DFT results

HSE gives Sm2GeO2(BO3)2 (space group C2/c) (remark: 4f levels left out) a computed least direct gap of 6.13 eV.

r²SCAN gives Ag2Au8In (space group C2/m) a net moment of 0.00 μB/atom.

GGA-PBEsol gives ScZr2N (space group P63/mmc) a bulk modulus of 113 GPa.

r2SCAN+rVV10 predicts that In2BiTe (space group I41/amd) has a shear modulus of 26 GPa and a Young's modulus of 67 GPa.